Simulation summary

Formula & Case & Theory & Remark & Result \\
\hline
first intermediate (INT1) of the GeH(SiH₃)₂-OH + HF₂⁻ reaction in water (Ge–O bond cleavage, cluster model of SiGe) & 3 further explicit waters, etchant at 1 mol/L, associative path; at this point: adduct & ωB97M-V/SMD//B3LYP-D4 & - & Ge-O Wiberg bond order (bond to the leaving group) 0.52; intrinsic atomic orbital charge on the central Ge 0.49 e; intrinsic atomic orbital charge on the leaving O -0.82 e; Ge-F Wiberg bond order (new bond) 0.19 \\
TiO₂(101) (anatase, clean surface) & O atom (bonded to C, and to Ti of the surface; accepting an H bond from O) of intact adsorbed hexafluoroacetylacetone (enol), adsorbed at an areal density of 0.86/nm² & r²SCAN ΔSCF on r²SCAN+rVV10 geometries & not checked against measurements; at best metastable, as a reacted form is lower & core-level O 1s binding-energy shift (relative to O bonded to C in gaseous Hhfac) -2.00 eV; initial-state part of the O 1s shift (relative to O bonded to C in gaseous Hhfac) -0.36 eV; final-state (screening) part of the O 1s shift (relative to O bonded to C in gaseous Hhfac) -1.64 eV \\
hydroxylated monoclinic ZrO2(001), with 7.5 bridging OH per nm² & reaction O-H* + Ti(NMe2)4 → O-Ti(NMe2)3* + HNMe2 (first ligand exchange), 1.07 nm² cell & r²SCAN+rVV10 & - & zero-point correction to the reaction energy (from the separated reactants to the separated products) 0.03 eV \\
α-cristobalite SiO₂(101) slab bearing 4.9 single silanols (≡Si-OH) per square nanometer of surface & band of the Si-O stretch of OH bonded to Si (the higher in wavenumber of 2 such; one mode per cell) at the reacting site before the step Zn-O-H* + Hf(NMe2)4 → Zn-O-Hf(NMe2)3* + HNMe2 (earlier: ZnMe2 binds at O-H and loses Me as CH4, then H2O replaces the grafted group's Me with OH, releasing CH4), cell covering 1.6 square nanometres & PBEsol & - & mean length of the stretching bonds 1.616 Å \\